Simulation summary

At the r2SCAN level, Cr4B (chromium boride) in Pmmm shows a density of 6.50 g/cm³, an energy above competing phases of 58 meV/atom, a cohesive energy of 4.14 eV/atom and a states at Fermi level of 0.24 per eV per atom. In experiments on Cr4B (Fddd), the density is 6.279 g/cm³ (X-ray density). At the r2SCAN level, PdGa2O3 in R-3m shows a density of 6.70 g/cm³, an energy above competing phases of 236 meV/atom, a cohesive energy of 4.55 eV/atom and a states at Fermi level of 0.24 per eV per atom. At the r2SCAN level, Rh2BaGe2As4 in P21/c (treated as non-magnetic) shows a density of 6.70 g/cm³, a cohesive energy of 4.09 eV/atom and a states at Fermi level of 0.363 per eV per atom. According to r2SCAN+rVV10, Sc3AsO6 in P21/c has a density of 4.16 g/cm³, an energy above competing phases of 113 meV/atom and a cohesive energy of 6.43 eV/atom. According to r2SCAN, Na2ZnGe in P63/mmc has a density of 3.56 g/cm³, an energy above competing phases of 6 meV/atom, a cohesive energy of 2.07 eV/atom and a states at Fermi level of 0.06 per eV per atom. At the r2SCAN level, Th2GaSi3 in Imm2 shows a density of 8.16 g/cm³, a cohesive energy of 5.42 eV/atom and a states at Fermi level of 0.609 per eV per atom. According to r2SCAN, Ca2AgAuAs2 (calcium silver gold arsenide) in Pmmn has a density of 6.62 g/cm³, an energy above competing phases of 25 meV/atom, a cohesive energy of 3.62 eV/atom and a states at Fermi level of 0.02 per eV per atom. According to r2SCAN+rVV10, Al2HfSe5 in R3m has a density of 5.46 g/cm³, an energy above competing phases of 17 meV/atom, a cohesive energy of 4.65 eV/atom and a states at Fermi level of 0.04 per eV per atom. According to r2SCAN+U, Fe3Rh7O15 (iron rhodium oxide) in P63/mcm has a density of 6.73 g/cm³ and an energy above competing phases of 118 meV/atom. At the r2SCAN+rVV10 level, ZrRu2O7 (zirconium ruthenium oxide) in P21/c shows a density of 5.95 g/cm³, an energy above competing phases of 85 meV/atom and a cohesive energy of 5.74 eV/atom. At the r2SCAN+rVV10 level, TaNF2 in P-421m shows a density of 8.01 g/cm³, an energy above competing phases of 72 meV/atom and a cohesive energy of 6.27 eV/atom. According to r2SCAN+rVV10, CdSb2 (cadmium antimonide) in Pna21 (treated as non-magnetic) has a density of 5.58 g/cm³ and a cohesive energy of 2.32 eV/atom.